crystal, symmetry, case, functional, remark, result
CuVOSe, Pmm2, -, PBEsol, -, atomic volume 14.4 Å³ per atom
Pt3NiAl4, R3, "+2.4% biaxial strain in the (0001) plane, other dimensions held", PBEsol, doubtful, N(E) within ~0.2 eV of E_F 0.212 states/eV per atom
Ir2Se3, Pbcn, -, PBEsol, -, atomic volume 18.1 Å³ per atom
In3GaSe2S2, P3m1, -3% biaxial strain in the (0001) plane, PBE+D3(BJ), -, length of lattice vector a 3.768 Å; unit cell dimension c 16.59 Å; mass density 5.177 g/cc; average nearest-neighbor distance ⟨d_NN⟩ 2.526 Å; shortest center-to-vertex distance in the Se coordination polyhedron 2.477 Å; longest Se bond length in the first coordination shell 2.606 Å